First-principles data

## trigonal Ti2CN in P3m1, no. 156, +2.4% uniaxial strain along [0001], other dimensions held
PET-OMat-S (machine-learned potential) results
energy relative to the unstrained cell: 8.094 meV/atom
uniaxial stress, positive in tension: 10.89 GPa

## monoclinic ordered Ga0.4Al0.6 in C2/m, no. 12, -3.6% biaxial strain in the (001) plane
PET-MAD-S 1.6 (machine-learned potential) results
energy relative to the unstrained cell: 11.63 meV/atom
mean in-plane stress, positive in tension: -3.377 GPa

## rhombohedral AgNi in R-3m, no. 166, +3% biaxial strain in the (11-20) plane, other dimensions held
DFT (PBEsol) results
remark: doubtful: it includes the strain energy of another functional's geometry
energy relative to the unstrained cell: 62.15 meV/atom

## trigonal Zn4Hg4S7Se in P3m1, no. 156, -1.5% uniaxial strain along [0001]
PET-OMat-S (machine-learned potential) results
energy relative to the unstrained cell: 1.434 meV/atom
uniaxial stress, positive in tension: -1.274 GPa